First-principles data

When BC* → B* + C* on the Ir(111) surface is calculated with RPBE//rev-vdW-DF2, the activation barrier from the adsorbed reactant is 0.99 eV.

We ran r2SCAN on the fcc Rh(111) / FeB-type TiSi(010) junction (listed from the bottom up, matched at 15:3 surface cells, strained by up to 1.9%, each crystal's close-packed rows turned from the last one's by 8°) (remark: this method missed its lab check; an idealized interface; it has moments that may be an artifact; a lower structure may exist) and found that its work of adhesion (between the lower Rh and the upper TiSi) is 4.51 J/m².

When the reaction RuCp2(g) + 25/3 O3(g) → Ru(s) + 10 CO2(g) + 5 H2O(g) is calculated with optB88-vdW//rev-vdW-DF2 (remark: this method missed its lab check, putting depositions too far uphill), the electronic reaction energy is -64.25 eV, the reaction free energy with each gas at 1 bar (200 °C) is -67.63 eV, the reaction free energy with each gas at 1 bar (300 °C) is -68.43 eV and the reaction free energy with each gas at 1 bar (400 °C) is -69.21 eV.

We ran r2SCAN + a Boltzmann size-effect model on hexagonal CaNi₂Si (space group P6₃/mmc) ((10-10) top surface, current along [-12-10], single crystal with fully diffuse surfaces) (remark: not checked against measurements; its bulk resistivity comes from a calculation that missed its lab check) and found that its thin-film resistivity at 295 K (5 nm thick) is 16.5 μΩ cm, its thin-film resistivity at 295 K (10 nm thick) is 12.5 μΩ cm and its thin-film resistivity at 295 K (20 nm thick) is 10.3 μΩ cm.

When C-doped InAs (F-43m, 6.25% of As sites substituted, 1.1×10²¹ cm⁻³) (periodic array of neutral dopants, at the undoped r2SCAN+rVV10 lattice, no spin-orbit coupling) is calculated with r2SCAN (remark: the same calculation in HSE06 missed its lab check), the calculated change in the band gap (undoped host with as many holes in jellium) is 0.021 eV, the rise of the absorption edge (undoped host with as many holes in jellium) is 0.573 eV, the optical effective mass (undoped host with as many holes in jellium) is 0.504 m_e and the unscreened plasma energy (undoped host with as many holes in jellium) is 1.74 eV.

When the Σ17 (530)[001] symmetric tilt grain boundary in CsCl-type IrAl is calculated with r2SCAN (remark: not checked against measurements), the grain boundary energy is 1.499 J/m² and the excess volume per area is 0.42 Å.

We ran PBEsol ΔSCF on r2SCAN+rVV10 geometries on a C atom (bonded to 2 H, N and C) of intact adsorbed BuNH2 on dried amorphous SiO₂ surface with strained, exposed Si and a free OH density of 1.4 nm⁻² (coverage 0.69 per nm²) (remark: its lab check passed, but had no case like this; one small patch, and a learned potential made the glass; the surface is metastable, as it has a lower form) and found that its core-level C 1s binding energy (from the vacuum level of the adsorbate-free surface, calibrated to one measured line) is 292.48 eV.

We ran r2SCAN molecular dynamics on the recoil ejection of N from the surface of bare β-Si3N4(10-10) (kick along the outward normal to the N atom, which has 2 N-Si bonds to the surface and is outermost, 1.32 nm² cell at 0 K) (remark: not checked against measurements; from the kinematics of one elastic head-on hit from behind, so not a sputtering threshold) and found that its minimum He ion energy to give the threshold recoil is 14.1 eV, its minimum Ne ion energy to give the threshold recoil is 10.0 eV, its minimum Ar ion energy to give the threshold recoil is 12.6 eV, its minimum Kr ion energy to give the threshold recoil is 19.8 eV, its minimum Xe ion energy to give the threshold recoil is 27.9 eV and its minimum electron energy to give the threshold recoil is 58.7 keV.

When the reaction CH3C(O)2N* → CH3C(O)N* + O* on Cu(111) is calculated with r2SCAN+rVV10//rev-vdW-DF2 (remark: not checked against measurements), the reaction energy (each species adsorbed separately) is -1.36 eV.

When Ti segregated at the Σ7 (321)[-111] symmetric tilt grain boundary in fcc Rh (substituting for Rh 2.4 Å from the boundary plane, one solute atom per 0.81 nm²) is calculated with r2SCAN (remark: this method missed its lab check), the segregation energy from a substitutional site in bulk Rh (negative if bound) is 0.13 eV.

We ran CCSD(T)//ωB97X-D3(BJ) on the gas-phase ligand exchange MoF5 + SiH2Cl2 → MoClF4 + SiH2ClF (remark: not checked against measurements; its basis overbinds saddles with such heavy atoms, so the barrier is probably too low) and found that its activation enthalpy at 298 K (from separated reactants, doublet path) is 8.5 kJ/mol.

When N-doped Pca2₁ Hf₀.₅Zr₀.₅O₂ with N substituting on 6.25% of the anion sublattice and compensating O vacancies on 3.12% of O sites (stress-free, one quasi-random Hf16Zr16O58N4 cell, lowest unconstrained path found for polarization reversal in 32 formula units) is calculated with r2SCAN (remark: not checked against measurements), the switching barrier is 39.3 meV per formula unit.

We ran r2SCAN on r2SCAN+rVV10 geometries on one HF molecule in hydrogenated amorphous silicon carbonitride (SiCN:H) with 21% H (modelled as Si46N32C26H28) (at one cell's lowest site, centred 2.47 Å from the nearest atom of the undisturbed glass, closest contact H to N 1.53 Å) (remark: not checked against measurements; the glass is a bond-switching model; for the intact gas, which may also react with the glass) and found that its solution energy (from the free gas, negative if bound) is -0.46 eV.

We ran HSE06 on the potassium interstitial (Kᵢ) in sinoite (Si₂ON₂) and found that its distance from the K atom to its nearest neighbour, O (charge +1) is 2.40 Å.

When the MnP-type NiSi(010) / CsCl-type IrAl(110) junction (listed from the bottom up, matched at 4:9 surface cells, strained by up to 1.9%, each crystal's close-packed rows turned from the last one's by 9°) is calculated with LAK + Landauer transport (remark: the same calculation in r2SCAN missed its lab check on sharp joins of pure metals; an idealized interface), the specific resistance is 4.91 fΩ m², the mean electron reflection probability (incident from the lower NiSi) is 76.4 %, the mean electron reflection probability (incident from the upper IrAl) is 50.6 % and the Landauer conductance per area is 0.1293 ×10¹⁵ S/m².

When gaseous PtOF (name: fluorooxoplatinum) is calculated with ωB97M-V//ωB97X-D3(BJ) (remark: not checked against measurements), the anion vertical detachment energy is 3.56 eV.

We ran r2SCAN on r2SCAN+rVV10 geometries on a Cl atom (bonded to Al, and to Al of the surface) of intact adsorbed AlMe2Cl on clean AlN(10-10) (coverage 1.08 per nm²) (remark: at best metastable, as a reacted form is lower) and found that its Bader charge of Cl (ground state) is -0.86 e, its Bader charge of Cl (with the core hole, counting its charge) is -0.07 e and its adsorbate's gain of Bader electrons with the core hole (which overstates the charge transfer) is 0.16.

When tetragonal SrAg₂Si₂ (space group I4/mmm) (r2SCAN structure) is calculated with r2SCAN, the product ρλ of resistivity and mean free path (constant mean free path, along a) is 17.5 ×10⁻¹⁶ Ω m², the product ρλ of resistivity and mean free path (constant mean free path, along c) is 12.5 ×10⁻¹⁶ Ω m² and the product ρλ of resistivity and mean free path (constant mean free path, from the conductivity's mean over directions) is 15.4 ×10⁻¹⁶ Ω m².

We ran r2SCAN on an In atom (bonded to 6 O; to 5 O without the defect; 3.92 Å from the defect) at interstitial H (charge -1; as H on metal; nearest metals Ga at 1.7 Å, Ga at 1.8 Å, Ga at 2.3 Å, Ga at 2.8 Å and In at 3.3 Å) in amorphous ternary oxide containing indium and gallium in a mole ratio of 1 to 5 (remark: such values missed their lab check, which had only other elements; a learned potential made the glass; usually not the lowest form at this charge) and found that its quadrupole coupling C_Q of ¹¹⁵In is 308 MHz and its field-gradient asymmetry η is 0.87.

We ran r2SCAN+rVV10 on a t-Hf₀.₅Zr₀.₅O₂ (110) slab in vacuum (P42/nmc, 4 cation layers) (indexed on a 3.6 × 3.6 × 5.2 Å cell, Hf and Zr in alternate planes, bare, held to its symmetry) (remark: not checked against measurements; keeps its phase only while its symmetry is held; the k-mesh can miss a band edge) and found that its ionisation energy (mean of both faces) is 7.39 eV, its electron affinity (mean of both faces) is 3.88 eV and its calculated band gap (counting any surface states) is 3.51 eV.

We ran r2SCAN+rVV10 on rev-vdW-DF2 geometries on an ordered monolayer of the phosphonic acid C8H19O3P (R-PO(OH)2 → RPO3H* + H*, R = octyl, H* on a surface anion) on α-Al₂O₃ (surface orientation (0001), no adsorbates) (remark: not checked against measurements; a small difference, which magnifies errors; at one density or more, protons moved, so the layer isn't quite the equation's product; at one density or more, includes a rearrangement of the surface) and found that its reaction energy per added molecule (on going from 2.56 to 3.41 per nm², negative if favourable) is -1.9 eV and its reaction energy per added molecule (on going from 3.41 to 5.11 per nm², negative if favourable) is -4.3 eV.

When the etch step (*Ge)3GeH + H2(g) → (*Ge)2GeH2 + *GeH (H2 breaking the Ge-Ge back bond) on Ge(111) surface with each topmost Ge atom bonded to one H atom (1.25 nm² cell) is calculated with HSE06-D3(BJ)//r2SCAN+rVV10 (remark: not checked against measurements), the adsorption energy before reaction (negative if bound) is -0.05 eV and the reaction energy (from the separated reactants to the product) is 1.04 eV.

We ran r2SCAN+rVV10 on C at the CSL interface of Ir(111) with two graphene layers (most stable site, one solute atom per 0.83 nm², matched at 13:16 surface cells, rotated by 13.9°, graphene strained by -0.5% and -0.5%) (remark: an idealized interface, with no sites tried inside the graphene) and found that its shortest C-Ir distance from the solute is 1.92 Å, its shortest C-C distance from the solute is 2.62 Å, its Bader charge of the C solute is -0.50 e, its Hirshfeld magnetic moment of the C solute is 0.00 μB and its Voronoi volume of the C solute is 13.4 Å³.

When an In atom (neighbours O at 2.06, 2.06, 2.08, 2.17 and 2.29 Å; nearest metal Zn at 3.28 Å; 4.36 Å from the defect) at an O vacancy (charge +1; the missing O was bonded to 2 In and 2 Zn; nearest metals Zn at 2.0 Å, In at 2.0 Å, In at 2.4 Å, Zn at 2.8 Å and In at 3.4 Å) in amorphous multicomponent oxide with In, Ga and Zn cations in a mole ratio of 2:1:3 is calculated with r2SCAN (remark: not checked against measurements; a learned potential made the glass; it may ionize in a larger cell; this method's Ga and In couplings were 30 to 70% too small in two measured radicals; the isotropic part lacks core polarization; this form is never the stable one in HSE06), the isotropic ¹¹⁵In hyperfine coupling is 83.3 MHz, the principal ¹¹⁵In hyperfine value (smallest in size) is 82.4 MHz, the principal ¹¹⁵In hyperfine value (middle in size) is 83.1 MHz and the principal ¹¹⁵In hyperfine value (largest in size) is 84.5 MHz.

We ran CCSD(T)//ωB97X-D3(BJ) on the gas-phase ion-pair formation e⁻ + SiCl2(OEt) → SiCl(OEt)⁺ + Cl⁻ + e⁻ (remark: not checked against measurements) and found that its thermochemical threshold energy at 0 K is 8.13 eV.

We ran LDA on the 4-formula-unit SrTiO₃ perovskite supercell with 1 Ba substituted for Sr ((111) film at +2% biaxial strain, space group Pm, pseudocubic axes a ≤ b ≤ c) (remark: the same calculation in PBEsol on the r2SCAN+rVV10 structure missed its lab check; for one orientation of the dopants; its symmetry isn't settled) and found that its optical permittivity along a is 6.00, its optical permittivity along b is 6.06 and its optical permittivity along c is 6.06.

When the reaction [C2H3O2]* + HfCl4 → Cl* + [C2H3O2]HfCl3* at a full inhibitor layer of acetic acid (bound by AcOH + OH* → C2H3O2* + H2O; 3.9 per nm²), less one molecule per cell, on amorphous Ta₂O₅ with 4.7 OH/nm² (1.27 nm² cell, gas at 10 Pa) is calculated with transition-state theory on rev-vdW-DF2//r2SCAN+rVV10 (remark: not checked against measurements; from a constrained structure, not a true saddle; in the adsorbed product the ligand only bridges to the surface; one patch of a glass that a learned potential made; the product can fall back, so it assumes a further step that takes 1 s; the slab has a lower form; with estimated vibrations), the log10 of the net rate per site in s⁻¹, ignoring competing reactions (150 °C) is 0.0, the log10 of the net rate per site in s⁻¹, ignoring competing reactions (250 °C) is 0.0 and the log10 of the net rate per site in s⁻¹, ignoring competing reactions (350 °C) is -0.1.

We ran r2SCAN on Ga on Sn's site next to Ta on Sn's site in rutile SnO2 (space group P42/mnm) (charge 0) (remark: such values missed their lab check, which had only other elements) and found that its initial-state Sn 3d binding-energy shift from the perfect crystal (one atom 4.7 Å from the defect's centre) is -0.13 eV and its initial-state Sn 3d binding-energy shift from the perfect crystal (one atom 4.9 Å from the defect's centre) is 0.15 eV.

When Ni2P (space group P-62m) (r2SCAN structure) is calculated with LAK + Boltzmann transport with a constant mean free path (remark: the same calculation in r2SCAN missed its lab check), the apparent carrier density from the size of the mean Hall coefficient at 295 K is 3.23 ×10²² cm⁻³ and the Hall mobility at 295 K per nm of mean free path is 1.49 cm²/(V s).

When the reaction RuCpEt(CO)2 → Ru(C5H5)(CO)2* + Et* (RuCpEt(CO)2 = dicarbonyl(cyclopentadienyl)(ethyl)ruthenium) on bare C54-TiSi₂(001) slab (1.57 nm² cell) is calculated with r2SCAN+rVV10 (remark: not checked against measurements; other bonds change too; the slab has a lower form), the reaction energy (from the separated reactants to the adsorbed products, with the surface annealed) is -3.36 eV.

When the reaction Mg (adatom) + Ga (top layer) → Mg (top layer) + Ga (adatom) (an adatom's exchange into the top layer) on clean GaN(10-10) (1.32 nm² cell) is calculated with HSE06-D3(BJ)//r2SCAN+rVV10 (remark: not checked against measurements), the activation barrier is 0.72 eV and the reverse barrier is 1.76 eV.

We ran r2SCAN on an oxygen vacancy complexed with oxygen-site nitrogen (VO–NO) in baddeleyite (ZrO₂) (in the lowest form on its migration path) (remark: a rival form or path lies close; not checked against measurements) and found that its relaxation volume (charge +1, Fermi level at the valence band top) is 1.1 Å³ and its relaxation volume (charge +1, Fermi level at the conduction band bottom) is 1.3 Å³.